Computed values

PBEsol+D3 run on tetragonal MgSrBaS2I2 in I4mm finished: transverse speed of sound in a polycrystal = 2.188 km/s, elastic Debye temperature = 236.4 K
PET-MAD-S 1.6 (machine-learned potential) run on hexagonal Ga6HgAg3Ba2 in P-6m2 finished: transverse speed of sound in a polycrystal = 1.675 km/s, elastic Debye temperature = 198.9 K